Calculated properties

Formula & Symmetry & Case & Theory & Remark & Result \\
\hline
Li2SiSe3 & Cc & - & TASK & doubtful & average electron effective mass 1.77 m₀ \\
La3YIn4O12 & Pm, no. 6 & - & LDA & doubtful: it includes the strain energy of another functional's geometry & ΔHf -2.8 eV/atom \\
Zr3CuPd2Al3 & P-62m, no. 189 & - & r²SCAN & - & ΔHf -0.7 eV/atom \\
Ba3Sr4O7 & Immm, no. 71 & uniaxial strain ε = -2.4% along [001] & r²SCAN & - & volume 19 A^3/atom \\
Sc2NS & R3m & - & LDA & - & density of states N(E) averaged over approximately EF ± 0.2 eV 0.460 states/eV per atom; average Fermi velocity 3.396 10⁵ m/s \\
V2Co & Fmmm, no. 69 & - & r2SCAN+rVV10 & - & calculated VBM–CBM gap 0.0 eV \\
HgNi & Pm-3m & on the lattice of AuNi & r2SCAN+rVV10 & - & density of states N(E) averaged over approximately EF ± 0.2 eV 0.517 states/eV per atom; average Fermi velocity 6.407 10⁵ m/s; maximum spin magnetic moment on a single atom 0.000 Bohr magnetons \\
Al3NP2 & P6_3mc, no. 186 & under 7.5 GPa & HSE06 & - & (V − V0)/V0 -6.062 % \\
Ti2GeN & P63/mmc & - & optB88-vdW & - & lowest zone-center optical phonon frequency (negative if imaginary) 92.91 cm-1 \\
LaScCu2O4 & P-3m1, no. 164 & - & PBEsol & - & ΔHf -2.3 eV/atom \\
NaGeSb & P3m1, no. 156 & - & r²SCAN & - & volume 28 A^3/atom \\
Ag2O3 & Fdd2 & - & PBEsol & - & lowest zone-center optical phonon frequency (negative if imaginary) 104.8 cm-1; κl,avg (300 K) 21.72 W/(m·K); average lattice thermal conductivity of the isotopically pure crystal at 300 K 22.04 W/(m·K) \\
Cu4S3O & I-42m & - & PBEsol+D3 & - & density of states N(E) averaged over approximately EF ± 0.2 eV 0.421 states/eV per atom \\
Na2Al2OSe3 & C2, no. 5 & - & MACE-MPA-0+D3(BJ) (machine-learned potential) & without LO-TO splitting & ω_max(Γ) 756 cm-1 \\
Ba2ZnWSe6 & Fm-3m, no. 225 & - & SCAN & - & calculated VBM–CBM gap 0.0 eV \\
CaBeSe2 & I-42d, no. 122 & - & PET-OMAD-S (machine-learned potential) & - & volume 21 A^3/atom \\